Relaxed structures from a DFT study of randomly placed Br atoms on Ta sites in Ta (Im-3m); 6.0 per 100 lattice sites

They can include metastable forms, forms that only their symmetry keeps from distorting, and reference structures, such as a clean host or a free molecule. Many lattices were held, and may come from another functional. Learned potentials proposed many of the starting structures, and made any amorphous part.

A periodic cell (12 Br and 188 Ta atoms), relaxed in PBEsol with the lattice free:
200
Lattice="-3.3063 -6.5617 -13.13 3.3098 -13.1165 6.5606 -14.7684 -1.6242 4.8881" pbc="T T T"
Ta -4.991 -8.125 -11.514
Ta -3.3 -9.858 -9.9
Ta -3.311 -6.574 -9.859
Ta -6.642 -9.754 -9.796
Ta -6.564 -6.576 -9.831
Ta -1.626 -14.743 -8.176
Ta -4.939 -11.473 -8.161
Ta -1.666 -11.483 -8.24
Ta -8.19 -11.432 -8.232
Ta -14.804 -8.19 -8.239
Ta -11.524 -8.199 -8.222
Ta -8.24 -8.156 -8.214
Ta -4.928 -8.207 -8.214
Ta -1.676 -8.222 -8.24
Ta -4.931 -4.981 -8.198
Ta -13.129 -13.13 -6.586
Ta -9.863 -13.099 -6.568
Ta -3.277 -13.11 -6.575
Ta -16.526 -9.86 -6.61
Ta -13.098 -9.828 -6.555
Ta -9.839 -9.836 -6.597
Ta -6.573 -9.807 -6.56
Ta -3.292 -9.822 -6.583
Ta -13.185 -6.562 -6.62
Ta -9.875 -6.559 -6.619
Ta -3.291 -6.581 -6.576
Ta -6.585 -6.549 -6.563
Ta -6.459 -16.469 -6.549
Ta -3.266 -16.372 -6.499
Ta -6.544 -13.072 -6.548
Ta -8.257 -18.032 -4.955
Ta -14.792 -14.777 -4.967
Ta -11.482 -14.769 -4.958
Ta -1.647 -14.746 -4.961
Ta -11.505 -11.496 -4.955
Ta -14.8 -8.209 -4.987
Ta -11.504 -8.249 -4.972
Ta -1.645 -4.927 -4.994
Ta -1.594 -18.026 -4.92
Ta -8.194 -14.769 -4.907
Ta -4.933 -14.683 -4.913
Ta -14.809 -11.493 -4.949
Ta -8.211 -11.483 -4.935
Ta -1.65 -11.454 -4.946
Ta -4.933 -11.423 -4.922
Ta -8.225 -8.192 -4.935
Ta -4.939 -8.197 -4.924
Ta -1.64 -8.193 -4.94
Ta -8.191 -4.899 -4.936
Ta -4.933 -4.929 -4.923
Br -4.902 -17.944 -4.608
Ta -13.164 -13.164 -3.354
Ta 0.036 -13.078 -3.385
Ta -13.169 -9.845 -3.358
Ta -9.854 -6.602 -3.373
Ta -13.176 -6.544 -3.365
Ta -9.868 -19.688 -3.314
Ta -6.597 -19.695 -3.293
Ta -13.133 -16.414 -3.311
Ta -9.863 -16.388 -3.286
Ta 0.041 -16.405 -3.279
Ta -6.613 -16.342 -3.26
Ta -9.857 -13.128 -3.298
Ta -6.589 -13.095 -3.285
Ta -3.333 -13.025 -3.324
Ta -9.861 -9.846 -3.35
Ta -6.583 -9.822 -3.277
Ta -3.275 -9.81 -3.29
Ta -16.44 -6.562 -3.335
Ta -6.591 -6.55 -3.288
Ta -3.303 -6.553 -3.322
Ta -6.604 -3.273 -3.287
Ta -3.329 -3.292 -3.304
Ta -3.25 -16.352 -3.245
Br -1.675 -14.657 -1.966
Ta -11.588 -8.11 -1.835
Ta -14.798 -18.025 -1.678
Ta -11.492 -18.037 -1.655
Ta -8.219 -18.045 -1.729
Ta -11.508 -14.783 -1.681
Ta -14.764 -14.743 -1.674
Ta -4.977 -14.726 -1.65
Ta -11.551 -11.577 -1.747
Ta -14.792 -11.486 -1.702
Ta -4.932 -11.458 -1.657
Ta -1.635 -11.409 -1.668
Ta -14.788 -8.212 -1.722
Ta -8.196 -8.216 -1.688
Ta -4.919 -8.164 -1.668
Ta -1.615 -8.225 -1.652
Ta -14.78 -4.918 -1.699
Ta -8.24 -4.883 -1.686
Ta -4.991 -4.896 -1.653
Ta -1.675 -1.593 -1.665
Ta -4.913 -18.007 -1.613
Ta -8.231 -14.764 -1.635
Ta -8.194 -11.487 -1.642
Br -1.42 -5.341 -1.627
Ta -11.503 -4.912 -1.606
Br -10.27 -9.816 -0.283
Ta -6.546 -16.375 -0.055
Ta -13.143 -9.844 -0.079
Ta 0.018 -9.813 -0.062
Ta -13.181 -6.582 -0.057
Ta -0.181 -3.286 -0.055
Ta -3.401 -3.167 -0.098
Ta -13.144 -19.69 -0.042
Ta 0.006 -16.491 0.01
Ta -13.125 -16.392 -0.028
Ta -9.863 -16.437 -0.024
Ta -3.262 -16.404 0.004
Ta -9.84 -13.198 -0.014
Ta -13.113 -13.105 -0.049
Ta -6.578 -13.086 -0.008
Ta -3.342 -13.133 -0.024
Ta -6.509 -9.816 -0.013
Ta -3.243 -9.822 -0.025
Ta 0.162 -6.654 0.044
Ta -6.531 -6.539 -0.007
Ta -3.287 -6.542 -0.024
Ta -13.143 -3.358 -0.014
Ta -6.597 -3.256 -0.023
Ta -9.857 -3.181 -0.006
Ta -0.018 -0.039 -0.007
Br -9.418 -6.595 0.156
Br 0.109 -13.205 0.35
Ta -14.677 -8.246 1.52
Ta -11.483 -4.929 1.517
Ta -11.552 -18.043 1.605
Ta -11.484 -14.78 1.625
Ta -8.188 -14.731 1.63
Ta -4.914 -14.749 1.613
Ta -14.747 -11.471 1.586
Ta -11.469 -11.494 1.635
Ta -8.176 -11.453 1.612
Ta -4.91 -11.462 1.614
Ta -1.699 -11.494 1.572
Ta 1.631 -11.481 1.645
Ta -11.463 -8.177 1.64
Ta -4.886 -8.158 1.571
Ta -1.663 -8.219 1.591
Ta -14.754 -4.935 1.639
Ta -4.944 -4.892 1.618
Br -1.991 -4.652 1.617
Ta -8.198 -1.608 1.624
Ta -4.944 -1.631 1.598
Ta 1.724 -14.852 1.683
Ta -1.662 -14.808 1.681
Ta -8.069 -8.245 1.749
Ta -8.168 -4.856 1.696
Br -8.021 -17.832 1.761
Ta -13.113 -13.146 3.236
Ta -9.823 -13.103 3.186
Ta -3.271 -13.104 3.231
Ta -13.079 -9.84 3.216
Ta -3.323 -9.812 3.234
Ta -13.015 -6.588 3.214
Ta -13.186 -3.294 3.217
Ta -9.81 -3.277 3.22
Ta -13.062 -16.359 3.268
Ta -9.869 -16.385 3.286
Ta -6.509 -16.342 3.331
Ta 0.016 -13.162 3.272
Ta -6.558 -13.095 3.26
Ta -9.787 -9.835 3.296
Ta -6.482 -9.825 3.262
Br 0.012 -9.622 3.319
Ta -9.809 -6.584 3.335
Ta -3.224 -6.574 3.27
Ta -6.529 -6.522 3.257
Ta 0.034 -6.511 3.272
Ta -6.541 -3.229 3.271
Ta -1.626 -11.459 4.793
Ta -8.116 -11.431 4.837
Ta -11.382 -14.774 4.902
Ta -8.208 -14.77 4.897
Ta -4.904 -14.723 4.903
Ta -1.658 -14.705 4.876
Ta -11.52 -11.515 4.866
Ta -4.872 -11.509 4.911
Ta 1.663 -11.476 4.917
Ta -11.452 -8.274 4.88
Ta -8.223 -8.181 4.903
Ta -8.105 -4.911 4.9
Br -11.434 -4.626 4.949
Ta -1.588 -8.164 4.967
Br -4.823 -8.32 5.218
Ta -6.525 -13.109 6.542
Ta -3.264 -13.096 6.506
Ta -0.007 -13.06 6.499
Br -9.715 -12.811 6.476
Ta -13.052 -9.863 6.539
Ta -9.816 -9.827 6.543
Ta -13.072 -6.603 6.501
Ta -6.593 -9.88 6.572
Ta -11.49 -14.777 8.154
Ta -8.189 -14.807 8.206
Ta -11.433 -11.47 8.216
Ta -8.158 -11.479 8.228
Ta -9.846 -13.137 9.874

A periodic cell (12 Br and 188 Ta atoms), relaxed in PBEsol with the lattice free:
200
Lattice="-0.005 -6.5003 -13.1083 -13.1271 -6.5559 3.2997 -6.5732 13.1223 -6.6173" pbc="T T T"
Ta -6.596 6.584 -19.638
Ta -8.202 4.96 -18.041
Ta -13.166 3.427 -16.47
Ta -9.785 0.01 -16.371
Ta -6.573 0.053 -16.397
Ta -3.291 0.069 -16.4
Ta -9.828 3.251 -16.369
Ta -6.567 3.333 -16.411
Ta -6.582 6.61 -16.412
Br -12.903 -0.044 -16.139
Ta -18.082 -1.591 -14.767
Ta -14.855 -1.578 -14.796
Ta -4.925 -1.564 -14.75
Ta -14.812 1.717 -14.843
Ta -11.455 1.74 -14.762
Ta -4.93 1.701 -14.775
Ta -8.226 4.971 -14.772
Ta -11.429 -1.685 -14.698
Ta -8.199 -1.622 -14.749
Ta -18.068 1.688 -14.731
Ta -8.183 1.674 -14.746
Ta -11.496 4.978 -14.746
Ta -16.409 0.049 -13.178
Ta -16.405 3.338 -13.164
Ta -13.146 3.32 -13.187
Ta -9.875 6.602 -13.152
Ta -9.94 -6.498 -13.063
Ta -13.173 -6.447 -13.096
Ta -9.846 -3.265 -13.084
Ta -16.453 -3.219 -13.132
Ta -13.166 -3.226 -13.135
Ta -6.58 -3.201 -13.088
Ta -3.248 -3.244 -13.079
Ta -9.841 0.046 -13.124
Ta -6.552 0.05 -13.129
Ta -3.289 0.049 -13.126
Ta -13.137 0.062 -13.111
Ta -9.85 3.332 -13.13
Ta -6.568 3.331 -13.127
Ta -6.612 6.597 -13.15
Br -6.632 -6.352 -12.929
Ta -14.769 -8.158 -11.457
Ta -8.259 -8.135 -11.492
Ta -14.803 -4.85 -11.466
Ta -11.523 -4.86 -11.468
Ta -1.641 -4.88 -11.466
Ta -18.058 -1.574 -11.479
Ta -14.763 -1.596 -11.532
Ta -11.5 -1.585 -11.487
Ta -8.215 -1.59 -11.473
Ta -4.918 -1.616 -11.5
Ta -18.051 1.69 -11.528
Ta -14.771 1.693 -11.519
Ta -11.499 1.691 -11.501
Ta -8.214 1.674 -11.506
Ta -4.927 1.68 -11.468
Ta -11.524 4.932 -11.518
Ta -4.939 4.946 -11.527
Ta -14.793 4.975 -11.536
Ta -8.227 4.971 -11.503
Ta -8.352 8.28 -11.546
Ta -11.476 -8.105 -11.419
Ta -8.267 -4.826 -11.424
Ta -4.886 -4.822 -11.399
Br -4.598 -8.159 -11.203
Ta -6.72 6.725 -9.954
Ta -16.345 -0.015 -9.921
Ta -13.134 0.048 -9.865
Ta -9.849 0.044 -9.862
Ta -6.566 0.019 -9.859
Ta -3.268 0.023 -9.874
Ta -13.15 3.339 -9.862
Ta -9.841 3.283 -9.885
Ta -6.586 3.272 -9.87
Ta -16.39 3.396 -9.903
Ta -9.909 6.526 -9.858
Ta -13.189 6.583 -9.933
Ta -6.567 9.82 -9.85
Ta -13.154 -9.834 -9.819
Ta -9.813 -9.798 -9.797
Ta -13.149 -6.513 -9.828
Ta -9.859 -6.496 -9.832
Ta -6.583 -6.488 -9.777
Ta -16.417 -3.225 -9.848
Ta -13.136 -3.223 -9.845
Ta -9.89 -3.21 -9.82
Ta -6.576 -3.239 -9.839
Ta -3.248 -3.233 -9.836
Ta -3.286 3.298 -9.845
Ta -3.23 -6.437 -9.742
Br -17.883 1.625 -8.568
Br -5.075 5.211 -8.567
Ta -11.458 4.891 -8.284
Ta -14.753 -8.16 -8.174
Ta -11.48 -8.183 -8.203
Ta -8.212 -8.148 -8.197
Ta -14.763 -4.878 -8.206
Ta -11.5 -4.875 -8.198
Ta -8.237 -4.859 -8.195
Ta -4.943 -4.876 -8.192
Ta -14.784 -1.589 -8.206
Ta -11.491 -1.584 -8.216
Ta -8.197 -1.606 -8.198
Ta -4.928 -1.612 -8.202
Ta -1.628 -1.607 -8.216
Ta -4.904 1.563 -8.202
Ta -14.736 1.706 -8.237
Ta -11.498 1.68 -8.223
Ta -8.173 1.666 -8.23
Ta -8.245 4.929 -8.239
Ta -14.851 4.973 -8.246
Ta -18.058 5.128 -8.21
Ta -8.222 8.179 -8.194
Ta -4.966 8.259 -8.19
Ta -1.599 -4.859 -8.135
Ta -11.626 8.093 -8.12
Ta -13.108 -6.524 -6.556
Ta -9.861 -6.513 -6.558
Ta -6.612 -6.531 -6.571
Ta -13.139 -3.249 -6.589
Ta -9.848 -3.224 -6.553
Ta -6.563 -3.247 -6.557
Ta -3.3 -3.237 -6.625
Ta -9.841 0.033 -6.622
Ta -6.552 0.005 -6.554
Ta -3.235 0.008 -6.552
Ta -16.334 0.062 -6.593
Ta -13.149 0.055 -6.594
Ta -13.159 3.302 -6.58
Ta -9.808 3.266 -6.595
Ta -6.512 3.307 -6.6
Ta -3.278 3.283 -6.578
Ta -16.467 3.365 -6.587
Ta -9.792 6.515 -6.578
Ta -16.408 6.632 -6.584
Ta -6.62 9.822 -6.575
Ta -13.114 -9.797 -6.537
Ta -0.018 -3.189 -6.509
Br -12.99 6.152 -6.47
Ta -6.575 6.542 -6.547
Ta -9.907 9.74 -6.494
Ta -5.018 -4.947 -4.968
Ta -11.502 -1.598 -5.003
Ta -1.619 -1.636 -4.995
Ta -14.842 1.681 -4.975
Ta -11.561 1.694 -4.976
Ta -8.126 1.677 -4.966
Ta -4.884 1.659 -5.011
Ta -18.085 4.86 -4.954
Ta -11.533 8.008 -4.957
Ta -4.945 8.173 -4.954
Ta -14.649 8.338 -5
Ta -11.47 -8.156 -4.883
Ta -14.788 -4.884 -4.943
Ta -8.227 -4.869 -4.923
Ta -11.48 -4.846 -4.909
Ta -14.732 -1.622 -4.941
Ta -8.182 -1.635 -4.901
Ta -4.891 -1.618 -4.932
Ta -11.391 4.808 -4.878
Ta -8.174 4.9 -4.948
Ta -4.92 4.903 -4.852
Ta -14.922 4.952 -4.932
Ta -8.229 8.161 -4.919
Br -9.808 0.192 -3.596
Ta -16.566 6.565 -3.365
Ta -13.113 -6.481 -3.343
Ta -9.841 -6.493 -3.26
Ta -13.165 -3.27 -3.335
Ta -6.599 -3.285 -3.285
Ta -16.437 -0.023 -3.293
Ta -6.395 0.028 -3.344
Ta -3.28 0.024 -3.303
Ta -13.268 0.062 -3.334
Ta -13.165 3.248 -3.305
Ta -16.45 3.301 -3.286
Ta -9.838 3.266 -3.28
Ta -6.619 3.27 -3.325
Ta -3.189 3.286 -3.32
Br -3.523 -3.686 -3.165
Ta -9.831 -3.244 -3.246
Ta -4.859 -1.764 -1.761
Br -4.899 2.009 -1.792
Ta -11.466 -4.882 -1.686
Ta -14.839 -1.596 -1.681
Br -11.802 -1.585 -1.714
Ta -7.96 -1.584 -1.681
Ta -14.806 1.657 -1.657
Ta -11.507 1.683 -1.653
Ta -14.71 -4.849 -1.639
Ta -8.216 -4.834 -1.63
Ta -8.318 1.621 -1.592
Ta -1.613 1.613 -1.617
Ta -1.749 -1.74 -1.526
Ta -9.709 -3.128 -0.109
Ta -13.176 -3.157 0.012
Ta -6.503 -3.235 0.012
Ta -3.192 -0.061 -0.049
Br -13.432 -6.794 0.14
Br -11.308 -4.574 1.43

A periodic cell (12 Br and 188 Ta atoms), relaxed in PBEsol with the lattice free:
200
Lattice="-0.0473 -6.596 13.1543 -0.0016 -13.0977 -6.5302 16.4351 0.0253 -0.0466" pbc="T T T"
Ta 8.184 -11.493 -4.858
Ta 11.492 -11.466 -4.926
Ta 14.79 -11.478 -4.933
Ta 1.608 -11.438 -4.903
Br 4.813 -11.538 -4.523
Ta 9.837 -13.118 -3.311
Ta 13.114 -13.093 -3.295
Ta 16.414 -13.07 -3.284
Ta 6.575 -9.78 -3.274
Ta 9.828 -9.849 -3.266
Ta 3.204 -9.748 -3.252
Ta 9.861 -6.525 -3.283
Ta 3.205 -13.16 -3.195
Ta 6.58 -13.158 -3.225
Ta 0.042 -9.918 -3.198
Ta 13.072 -9.882 -3.213
Ta 11.472 -14.747 -1.695
Ta 14.761 -14.709 -1.658
Ta 14.776 -11.416 -1.655
Ta 4.925 -8.181 -1.669
Ta 14.76 -8.155 -1.697
Ta 8.222 -4.937 -1.664
Ta 11.566 -4.917 -1.703
Ta 4.915 -14.759 -1.602
Ta 8.202 -14.769 -1.633
Ta 1.601 -14.744 -1.586
Ta 4.911 -11.46 -1.582
Ta 8.204 -11.478 -1.642
Ta 11.473 -11.482 -1.626
Ta 1.644 -11.45 -1.575
Ta 1.572 -8.16 -1.638
Ta 8.222 -8.177 -1.643
Ta 11.499 -8.207 -1.642
Ta 4.951 -4.893 -1.644
Ta 14.783 -4.927 -1.618
Ta 1.655 -4.826 -1.589
Ta 13.075 -13.131 -0.079
Ta 6.574 -9.847 -0.063
Ta 13.174 -9.742 -0.053
Ta 3.256 -6.509 -0.114
Ta 13.144 -6.507 -0.067
Ta 13.189 -3.25 -0.079
Ta 16.378 -16.323 0.029
Ta 0.05 -13.12 0.003
Ta 3.286 -13.104 0.031
Ta 6.569 -13.123 0.022
Ta 9.84 -13.111 -0.011
Ta 3.301 -9.812 0.005
Ta 9.83 -9.838 0.003
Ta 0.051 -9.716 -0.011
Ta 6.561 -6.559 -0.008
Ta 9.861 -6.601 -0.02
Ta -0.001 -3.254 -0.026
Ta 3.294 -3.257 0.024
Ta 6.517 -3.304 0.001
Ta 6.548 -0.143 0.035
Ta 3.266 -16.38 0.06
Ta 16.417 -6.505 0.059
Br 9.684 -3.447 0.254
Ta 4.894 -8.135 1.507
Ta 8.214 -14.775 1.632
Ta 14.78 -14.754 1.644
Ta 11.494 -14.739 1.584
Br 14.727 -11.87 1.59
Ta 5.011 -11.496 1.639
Ta 8.209 -11.502 1.644
Ta 11.431 -11.459 1.618
Ta 8.195 -8.239 1.622
Ta 11.437 -8.169 1.601
Ta 1.815 -8.128 1.62
Ta 1.567 -4.86 1.602
Ta 4.926 -4.94 1.631
Ta 11.543 -4.942 1.632
Ta 14.754 -4.805 1.591
Ta 1.624 -1.61 1.641
Ta 8.175 -1.614 1.628
Ta 11.505 -1.611 1.565
Ta 14.778 -1.598 1.582
Ta 4.928 -14.754 1.656
Ta 1.655 -14.726 1.691
Ta 1.731 -11.409 1.661
Ta 8.13 -5.024 1.698
Ta 4.895 -1.706 1.67
Br 14.751 -8.39 2.076
Ta 9.802 -16.46 3.138
Ta 13.111 -3.262 3.219
Ta -0.007 -16.378 3.324
Ta 3.28 -16.386 3.335
Ta 6.57 -16.407 3.267
Ta 13.152 -16.322 3.267
Ta 6.602 -13.212 3.298
Ta 0.103 -13.107 3.349
Ta 3.355 -13.107 3.301
Ta 9.857 -13.124 3.268
Ta 13.039 -13.108 3.268
Ta 3.329 -9.856 3.301
Ta 9.88 -9.857 3.268
Ta 12.884 -9.819 3.283
Ta 0.358 -9.715 3.31
Br 6.258 -9.532 3.32
Ta 6.554 -6.58 3.302
Ta 9.837 -6.587 3.275
Ta 13.11 -6.515 3.269
Ta 16.356 -6.456 3.267
Ta 6.539 -3.322 3.278
Ta 9.836 -3.296 3.274
Ta 3.237 -3.244 3.307
Ta 16.398 -3.234 3.252
Br 3.104 -6.152 3.351
Ta 14.846 -14.745 4.839
Br 14.923 -10.91 4.8
Ta 4.878 -18.057 4.939
Ta 11.517 -18.054 4.922
Ta 14.769 -17.964 4.944
Ta 1.68 -14.756 4.948
Ta 8.19 -14.766 4.939
Ta 8.22 -11.505 4.911
Ta 11.394 -11.443 4.918
Ta 8.225 -8.228 4.941
Ta 11.464 -8.175 4.92
Ta 8.193 -4.95 4.898
Ta 11.483 -4.91 4.892
Ta 14.75 -4.887 4.883
Ta 1.628 -18.027 4.989
Br 11.167 -15.257 4.997
Ta 4.93 -14.77 4.955
Ta 1.761 -11.467 4.953
Ta 5 -11.499 4.963
Ta 1.688 -8.151 4.989
Ta 14.79 -8.136 4.953
Ta 4.936 -4.908 4.976
Ta 1.538 -4.842 5.018
Br 7.723 -18.077 5.115
Ta 4.873 -8.125 5.077
Ta 12.736 -13.46 6.187
Ta 0.075 -13.1 6.373
Ta 13.127 -6.552 6.544
Ta 9.853 -3.296 6.518
Ta 13.136 -3.278 6.52
Ta -0.047 -19.662 6.624
Ta 13.099 -19.66 6.581
Ta 9.82 -19.597 6.567
Ta 0.02 -16.373 6.605
Ta 3.28 -16.405 6.591
Ta 13.125 -16.432 6.589
Ta 3.293 -13.11 6.575
Ta 6.572 -13.117 6.568
Ta 9.793 -13.125 6.583
Ta 6.577 -9.851 6.648
Ta 3.314 -9.791 6.588
Ta 9.832 -9.836 6.562
Ta 13.093 -9.801 6.565
Ta 6.56 -6.577 6.583
Ta 9.864 -6.58 6.554
Ta 16.401 -6.516 6.551
Ta 6.564 -3.293 6.561
Ta 9.728 -16.521 6.705
Ta 6.467 -16.304 6.65
Ta 0.095 -9.79 6.682
Ta 3.255 -6.514 6.688
Br 14.224 -11.948 7.754
Ta 8.203 -4.973 8.113
Ta 1.673 -14.752 8.192
Ta 8.153 -14.789 8.238
Ta 4.887 -14.668 8.24
Ta 4.935 -11.461 8.219
Ta 8.188 -11.49 8.228
Ta 11.405 -11.517 8.158
Ta 1.719 -11.416 8.152
Ta 4.916 -8.215 8.25
Ta 8.21 -8.198 8.231
Ta 11.506 -8.207 8.204
Ta 14.783 -8.14 8.201
Ta 4.949 -4.932 8.238
Ta 11.505 -4.923 8.18
Ta 14.763 -4.888 8.199
Ta 11.364 -14.803 8.277
Ta 1.636 -8.177 8.269
Ta 1.597 -4.903 8.252
Br 14.732 -15.162 8.391
Ta 13 -13.125 9.85
Br 0.248 -12.861 9.835
Ta 9.874 -9.862 9.787
Ta 16.385 -9.76 9.797
Ta 6.564 -6.638 9.834
Ta 9.869 -6.597 9.839
Ta 13.131 -6.554 9.829
Ta 3.289 -13.101 9.864
Ta 6.552 -13.135 9.861
Ta 6.563 -9.861 9.883
Ta 13.144 -9.856 9.854
Ta 3.268 -9.827 9.892
Ta -0.035 -6.552 9.904
Ta 3.254 -6.577 9.906
Ta 14.758 -8.185 11.45
Ta 8.217 -8.337 11.469
Ta 1.596 -8.217 11.532
Ta 4.903 -8.226 11.524
Ta 11.5 -8.158 11.467
Ta 3.24 -6.586 13.132
